Simulation summary

Cs2 I6 Sb1 Tl1 (space group No. 148) by r²SCAN+rVV10 → magnetic moment 0.0 μB/atom
yttrium cadmium silicide YCdSi (space group No. 187) by r²SCAN → formation energy -0.5 eV/atom